Crystal	Space group	Case	Method	Remark	Result
(100)-oriented Nb2Cu surface	No. 129	8.1 Å film	r2SCAN meta-GGA	-	density of states within about 0.2 eV of the Fermi energy 0.734 states/eV per atom
ScAgGa	No. 194	-	GGA-PBEsol	-	density of states within about 0.2 eV of the Fermi energy 0.717 states/eV per atom; Hill shear modulus 48.69 GPa; Hill Young's modulus EH 124.6 GPa; C11 196.6 GPa; C12 73.95 GPa; C13 62.68 GPa
(11-20)-oriented Sr2PdCuAs2 surface	No. 187	6.3 Å film	r2SCAN meta-GGA	-	E_surf 1.04 J/m²
Pt4Cu2Al9	No. 2	neutral copper-on-platinum antisite (next to 8 Al, 1 Cu and 2 Pt), 30-atom cell, from the pure elements	MACE-MPA-0 (machine-learned potential)	-	defect formation energy 2.04 eV
Sc3Pd2Al4	No. 174	-	optB88-vdW	-	density of states within about 0.4 eV of the Fermi energy 0.446 states/eV per atom
Y3IrAl3SnGe	No. 143	-	r2SCAN meta-GGA	-	density of states within about 0.4 eV of the Fermi energy 0.274 states/eV per atom
Y7LuC3N	No. 160	-	GGA-PBEsol	-	average volume per atom 21.4 Å³/atom
PuH3	P63/mmc	La substituting for Pu, 1 in 6	HSE06 hybrid DFT	-	density of states within about 0.4 eV of the Fermi energy 0.006 states/eV per atom; total magnetic moment per cell 25 Bohr magnetons; largest atomic spin magnetic moment 4.197 Bohr magnetons
La5GaSe4	I4/m	(100) surface, 4.8 Å film	GGA-PBEsol	-	E_surf 0.92 J/m²
Ba2Ag2S2Se	C2/m	-	HSE06 hybrid DFT	-	unit-cell edge length a 15.07 angstrom; cell length b 4.454 angstrom; c 6.308 angstrom; ρ_calc 5.175 g/cc; average nearest-neighbor distance 2.730 angstrom; conventional unit-cell parameter β 106.3 deg
In5NAs4	I-4	neutral As interstitial, 30-atom cell, from the pure elements	PET-OMat-S (machine-learned potential)	-	defect formation energy 2.34 eV
Mg3TiCo2Rh2	No. 115	-	MVS	-	density of states within about 0.4 eV of the Fermi energy 0.851 states/eV per atom
ordered BaAl2Si1.5Ge0.5	No. 21	antimony atom occupying a silicon lattice site (5-fold site), 1 in 9	rev-vdW-DF2	doubtful: it includes the strain energy of another functional's geometry	substitution energy 0.01 eV
MgCo2P2	No. 139	calcium atom occupying a magnesium lattice site, 1 in 5	HSE06 hybrid DFT	-	density of states within about 0.4 eV of the Fermi energy 0.396 states/eV per atom
Nb2Ni3Si	No. 166	neutral silicon-on-nickel antisite, 24-atom cell	r2SCAN meta-GGA	-	mean outward NN displacement Δr around the defect 0.006 angstrom; displacement d_max of the most displaced host atom 0.086 angstrom
Sc4Pt2PdAg	No. 166	hafnium atom occupying a scandium lattice site (8-fold site), 1 in 16	r2SCAN meta-GGA	-	unit-cell edge length a 4.690 angstrom; c 22.94 angstrom; mean distance between the dopant and its 8 nearest neighbours 2.826 angstrom; ΔV_atom/V_atom 0.305 %